Computed values

Calculations on GaSbP6 [R3m] with DFT (PBEsol) yield a density of states within about 0.2 eV of the Fermi energy of 0.200 states/eV per atom, a modulus of rigidity (Hill average) of 30.79 GPa, a Hill-averaged Young's modulus of 77.55 GPa, a C11 of 134.6 GPa, a C12 of 46.89 GPa and a C13 of 34.49 GPa.

Calculations on NbP [P-6m2, hexagonal] with DFT (LDA) yield a density of states within about 0.2 eV of the Fermi energy of 0.336 states/eV per atom and a Fermi-surface average of vF of 2.989 10⁵ m/s.

With vdW-DF-cx, we obtain for a (311) surface slab of AuGe2 (film thickness ~8 Å) (remark: doubtful) a density of states within about 0.2 eV of the Fermi energy of 0.339 states/eV per atom.

Calculations on the (11-20) surface of RuRh [R-3m] (5.3 Å film) with revPBE yield a density of states within about 0.2 eV of the Fermi energy of 1.518 states/eV per atom.